Calculated properties

formula & space group & system & theory & remark & substitution energy [eV] \\
\hline
CaPdCuZn & R3m & La substituting for Ca, 1 in 8 & r2SCAN+SOC & doubtful: it includes the strain energy of another functional's geometry & -0.41 \\